GGA-PBEsol predicts that Ga4AlBN6 [R3] has a c13 of 104.5 GPa, a c33 of 406.6 GPa, a c44 of 111.2 GPa, a Hill-averaged Poisson ratio of 0.251, a theoretical Vickers hardness (Hv, empirical model) of 18.81 GPa and an aggregate compressional wave velocity VP of 8.287 km/s.
GGA-PBEsol predicts that Zn₂NaCsP₂ [P3̄m1] has a c13 of 13.81 GPa, a c33 of 47.60 GPa, a c44 of 18.23 GPa, a Hill-averaged Poisson ratio of 0.223, an aggregate compressional wave velocity VP of 4.384 km/s and a transverse sound velocity vt of the polycrystalline aggregate of 2.618 km/s.
GGA-PBEsol predicts that AlInScN₃ [P3m1] has a c13 of 99.82 GPa, a c33 of 439.1 GPa, a c44 of 112.4 GPa, a Hill-averaged Poisson ratio of 0.251, an aggregate compressional wave velocity VP of 8.044 km/s and a transverse sound velocity vt of the polycrystalline aggregate of 4.639 km/s.
vdW-DF-C09 predicts that HgNaCsS₂ [I4̄m2] has a c13 of 16.86 GPa, a c33 of 37.59 GPa, a c44 of 15.17 GPa, a Hill-averaged Poisson ratio of 0.248, an aggregate compressional wave velocity VP of 3.114 km/s and a transverse sound velocity vt of the polycrystalline aggregate of 1.802 km/s.
HSE06 gives NiYP₂ [I4̄m2] a c13 of 74.39 GPa, a c33 of 234.2 GPa, a c44 of 103.8 GPa, a Hill-averaged Poisson ratio of 0.219, an aggregate compressional wave velocity VP of 6.816 km/s and a transverse sound velocity vt of the polycrystalline aggregate of 4.088 km/s.
rVV10 gives TiLi₂I₆ [R3̄] a c13 of 8.90 GPa, a c33 of 29.96 GPa, a c44 of 7.57 GPa and a Hill-averaged Poisson ratio of 0.269.
HSE06 predicts that TlAgGeBr₆ [P312] has a c13 of 8.91 GPa, a c33 of 13.84 GPa, a c44 of 5.33 GPa, a Hill-averaged Poisson ratio of 0.364, an aggregate compressional wave velocity VP of 2.040 km/s and a transverse sound velocity vt of the polycrystalline aggregate of 0.943 km/s.
GGA-PBEsol gives ZnCaSr₂ [P4mm] a c13 of 12.65 GPa, a c33 of 34.03 GPa, a c44 of 14.36 GPa, a ħω_p (directional average) of 3.269 eV, a bare in-plane plasma frequency ωp,ab of 3.183 eV and a Drude plasma frequency for light polarized along c of 3.436 eV.
GGA-PBEsol predicts that Zr2CrFe3 [R-3m] (remark: not the ground state) has a c13 of 143.8 GPa, a c33 of 251.4 GPa, a c44 of 46.04 GPa, an ω_max(Γ) of the simulation cell of 323.5 cm⁻¹, a largest local magnetic moment (spin contribution) of 0.802 μ_B and a Hill-averaged Poisson ratio of 0.354.
GGA-PBEsol predicts that SrRa₄O₅ [I4/m] has a c13 of 42.59 GPa, a c33 of 119.0 GPa, a c44 of 31.19 GPa, a Hill-averaged Poisson ratio of 0.288, an aggregate compressional wave velocity VP of 3.733 km/s and a transverse sound velocity vt of the polycrystalline aggregate of 2.035 km/s.
GGA-PBEsol predicts that Li₂TeF₆ [P3̄1m] has a c13 of 41.94 GPa, a c33 of 96.32 GPa, a c44 of 41.90 GPa, a Hill-averaged Poisson ratio of 0.263, an aggregate compressional wave velocity VP of 4.880 km/s and a transverse sound velocity vt of the polycrystalline aggregate of 2.767 km/s.
GGA-PBEsol gives ZnCd₂MgSe₄ [R3m] a c13 of 36.56 GPa, a c33 of 88.70 GPa, a c44 of 14.56 GPa, a Hill-averaged Poisson ratio of 0.354, an aggregate compressional wave velocity VP of 3.886 km/s and a transverse sound velocity vt of the polycrystalline aggregate of 1.849 km/s.
SOGGA predicts that Bi₂ZnK₂Cs₂ [R3̄m] has a c13 of 3.90 GPa, a c33 of 27.49 GPa, a c44 of 3.47 GPa, a Hill-averaged Poisson ratio of 0.282, an aggregate compressional wave velocity VP of 2.085 km/s and a transverse sound velocity vt of the polycrystalline aggregate of 1.149 km/s.
GGA-PBEsol gives ZnAgPdBa [R3m] a c13 of 28.05 GPa, a c33 of 72.44 GPa, a c44 of 14.98 GPa, a ħω_p (directional average) of 4.496 eV, a bare in-plane plasma frequency ωp,ab of 5.117 eV and a Drude plasma frequency for light polarized along c of 2.874 eV.
GGA-PBEsol gives LiYSn2 [I4/mmm] a c13 of 40.72 GPa, a c33 of 111.1 GPa, a c44 of 14.82 GPa, a ħω_p (directional average) of 4.281 eV, a bare in-plane plasma frequency ωp,ab of 4.466 eV and a Drude plasma frequency for light polarized along c of 3.886 eV.
GGA-PBEsol gives FeMn₂Ta₃ [P4/mmm] a c13 of 163.6 GPa, a c33 of 433.4 GPa, a c44 of 81.86 GPa, a largest local magnetic moment (spin contribution) of 0.845 μ_B, a Hill-averaged Poisson ratio of 0.323 and an aggregate compressional wave velocity VP of 5.243 km/s.
GGA-PBEsol gives BiLiSSe [R3m] a c13 of 25.08 GPa, a c33 of 62.88 GPa, a c44 of 22.73 GPa, a Hill-averaged Poisson ratio of 0.256, an aggregate compressional wave velocity VP of 3.563 km/s and a transverse sound velocity vt of the polycrystalline aggregate of 2.041 km/s.
GGA-PBEsol gives Ca₅Sb₂OTe [P4/mmm] a c13 of 23.44 GPa, a c33 of 93.15 GPa, a c44 of 21.95 GPa, a Hill-averaged Poisson ratio of 0.241, an aggregate compressional wave velocity VP of 4.666 km/s and a transverse sound velocity vt of the polycrystalline aggregate of 2.725 km/s.
HSE06 gives AlWTi [I4mm] a c13 of 113.4 GPa, a c33 of 262.7 GPa, a c44 of 118.6 GPa and a Hill-averaged Poisson ratio of 0.329.
N12 gives TiZnCu₂S₄ [I4̄2m] a c13 of 71.07 GPa, a c33 of 101.7 GPa, a c44 of 29.51 GPa, a Hill-averaged Poisson ratio of 0.369, an aggregate compressional wave velocity VP of 5.277 km/s and a transverse sound velocity vt of the polycrystalline aggregate of 2.402 km/s.
GGA-PBEsol gives Pb₃BeSTe₃ [R3m] a c13 of 21.45 GPa, a c33 of 77.04 GPa, a c44 of 2.87 GPa, a Hill-averaged Poisson ratio of 0.403, an aggregate compressional wave velocity VP of 2.551 km/s and a transverse sound velocity vt of the polycrystalline aggregate of 1.027 km/s.
GGA-PBEsol predicts that CdBeGe₂As₄ [I4̄] has a c13 of 49.56 GPa, a c33 of 103.9 GPa, a c44 of 49.15 GPa, a Hill-averaged Poisson ratio of 0.261, an aggregate compressional wave velocity VP of 4.730 km/s and a transverse sound velocity vt of the polycrystalline aggregate of 2.690 km/s.
SG4 predicts that CdSiCl6 [R-3] has a c13 of 20.89 GPa, a c33 of 68.25 GPa, a c44 of 18.36 GPa, a Hill-averaged Poisson ratio of 0.257, an aggregate compressional wave velocity VP of 3.865 km/s and a transverse sound velocity vt of the polycrystalline aggregate of 2.210 km/s.
GGA-PBEsol predicts that GaRhSc [P6̄m2] has a c13 of 68.46 GPa, a c33 of 168.7 GPa, a c44 of 27.73 GPa, a ħω_p (directional average) of 4.889 eV, a bare in-plane plasma frequency ωp,ab of 5.501 eV and a Drude plasma frequency for light polarized along c of 3.345 eV.
GGA-PBEsol predicts that W2IrRh [I4/mmm] has a c13 of 225.5 GPa, a c33 of 588.7 GPa, a c44 of 230.9 GPa, a ħω_p (directional average) of 7.172 eV, a bare in-plane plasma frequency ωp,ab of 7.392 eV and a Drude plasma frequency for light polarized along c of 6.710 eV.
GGA-PBEsol predicts that Ti3ReAu2 [P4/mmm] has a c13 of 144.3 GPa, a c33 of 219.5 GPa, a c44 of 79.08 GPa, a largest local magnetic moment (spin contribution) of 0.661 μ_B, a Hill-averaged Poisson ratio of 0.337 and an aggregate compressional wave velocity VP of 4.605 km/s.
GGA-PBEsol gives ZnHgMgS₃ [P3m1] a c13 of 44.05 GPa, a c33 of 107.9 GPa, a c44 of 17.08 GPa, a Hill-averaged Poisson ratio of 0.358, an aggregate compressional wave velocity VP of 4.349 km/s and a transverse sound velocity vt of the polycrystalline aggregate of 2.045 km/s.
GGA-PBEsol gives YZn2Al [R-3m] a c13 of 53.62 GPa, a c33 of 86.96 GPa, a c44 of 46.72 GPa, a ħω_p (directional average) of 5.289 eV, a bare in-plane plasma frequency ωp,ab of 5.203 eV and a Drude plasma frequency for light polarized along c of 5.457 eV.
GGA-PBEsol predicts that ScMgSi₂ [P4/mmm] has a c13 of 60.83 GPa, a c33 of 179.8 GPa, a c44 of 42.92 GPa, a ħω_p (directional average) of 6.713 eV, a bare in-plane plasma frequency ωp,ab of 7.074 eV and a Drude plasma frequency for light polarized along c of 5.923 eV.
GGA-PBEsol predicts that Ni₄PdCo [P3m1] has a c13 of 129.1 GPa, a c33 of 403.0 GPa, a c44 of 84.36 GPa, a largest local magnetic moment (spin contribution) of 1.756 μ_B, a Hill-averaged Poisson ratio of 0.304 and an aggregate compressional wave velocity VP of 6.019 km/s.
GGA-PBEsol predicts that BeMg4Se5 [I-4] has a c13 of 44.95 GPa, a c33 of 69.67 GPa, a c44 of 26.63 GPa, a Hill-averaged Poisson ratio of 0.337, an aggregate compressional wave velocity VP of 4.754 km/s and a transverse sound velocity vt of the polycrystalline aggregate of 2.356 km/s.
GGA-PBEsol predicts that Cu₂NiSr [R3m] has a c13 of 20.54 GPa, a c33 of 107.0 GPa, a c44 of 13.02 GPa, a Hill-averaged Poisson ratio of 0.304, an aggregate compressional wave velocity VP of 4.252 km/s and a transverse sound velocity vt of the polycrystalline aggregate of 2.255 km/s.